First-principles data

compound & case & functional & remark & result \\
\hline
bare Ru(0001) surface & reaction C4H7O2* + H2O → nPrCOOH + OH* at a full inhibitor layer of butanoic acid (bound by nPrCOOH → C4H7O2* + ½ H2; 6.3 per nm²), 1.57 nm² cell & RPBE//r2SCAN+rVV10 & r2SCAN+rVV10 missed its lab check on layers' densities and losses; includes a rearrangement of the surface; the saddle may be that of another motion & transition-state energy relative to the adsorbed state 1.32 eV \\
bare W(110) surface & reaction MoO2(acac)2 → C10H13MoO6* + H* (by C-H scission; MoO2(acac)2 = bis(acetylacetonato)dioxomolybdenum) at a full inhibitor layer of acetic acid (bound by AcOH → C2H3O2* + ½ H2; 7.4 per nm²), less one molecule per cell,, 1.48 nm² cell, gas at 10 Pa & transition-state theory on optB88-vdW//r2SCAN+rVV10 & not checked against measurements; with estimated vibrations & log10(k/s⁻¹) from the adsorbed state at 250 °C -6.3 \\
bare TiN(100) & reaction [CH3O3S]* + Mo(CO)6 → [CH3O3S]Mo(CO)5* + CO at a full inhibitor layer of methanesulfonic acid (bound by MeSO3H → CH3SO3* + ½ H2; 5.6 per nm²), less one molecule per cell,, 1.78 nm² cell & r2SCAN+rVV10 & - & transition-state Bader charge of the reacting O atom -1.41 e; transition-state Bader charge of the reacting Mo atom 1.44 e; transition-state Bader charge of the reacting C atom 1.20 e \\
OH-terminated amorphous SiO2 (4.1 OH nm⁻²) & reaction O-H* + Ru(EtCp)2 → O-Ru(EtCp)* + EtCpH (Ru(EtCp)2 = bis(ethylcyclopentadienyl)ruthenium) at a full inhibitor layer of 1,3-diisopropylimidazol-2-ylidene (bound by IiPr + H* → C9H17N2*; 0.7 per nm²), 1.45 nm² cell, gas at 10 Pa & transition-state theory on r2SCAN+rVV10 & not checked against measurements; one patch of a glass that a learned potential made; the product can fall back, so it assumes a further step that takes 1 s; the slab has a lower form; with estimated vibrations & log₁₀ of the net reaction rate per surface site (s⁻¹) at 250 °C, side reactions ignored -14.8; log₁₀ of the net reaction rate per surface site (s⁻¹) at 350 °C, side reactions ignored -11.8 \\
OH-terminated amorphous HfO2 (6.7 OH nm⁻²) & H2O adsorbed on a full inhibitor layer of butanoic acid (bound by nPrCOOH + OH* → C4H7O2* + H2O; 5.0 per nm²), 1.19 nm² cell & rev-vdW-DF2//r2SCAN+rVV10 & r2SCAN+rVV10 missed its lab check on layers' densities and losses; one patch of a glass that a learned potential made & molecular ΔE_ads (negative for binding) -0.73 eV \\
bare Cu(111) surface & reaction [C6H4N3]* + Ru(tmm)(CO)3 → [C6H4N3]Ru(tmm)(CO)2* + CO (Ru(tmm)(CO)3 = tricarbonyl(trimethylenemethane)ruthenium) at a full inhibitor layer of benzotriazole (bound by benzotriazole → C6H4N3* + ½ H2; 4.7 per nm²), less one molecule per cell,, 1.48 nm² cell, gas at 10 Pa & transition-state theory on r2SCAN+rVV10 & not checked against measurements; with estimated vibrations & log10 k_des (k_des in s⁻¹) for the gaseous product at 250 °C 5.1; log10 γ (γ = reaction probability per collision) at 250 °C -19.1 \\
β-Si3N4(0001) with 6.0 OH and 6.0 NH per nm², carrying the product of O-H* + Ru(EtCp)(NC4H4) → O-Ru(EtCp)* + pyrrole & reaction Ru(EtCp)* + H2 → RuH(EtCp)* + H* (with that H on an atom that held the fragment), 1.50 nm² cell & optB88-vdW//r2SCAN+rVV10 & not checked against measurements; the slab has a lower form & transition-state energy relative to the adsorbed state 1.12 eV; energy of the transition state with respect to the separated reactants 0.60 eV; reaction energy to the adsorbed products, relative to the separated reactants -0.02 eV \\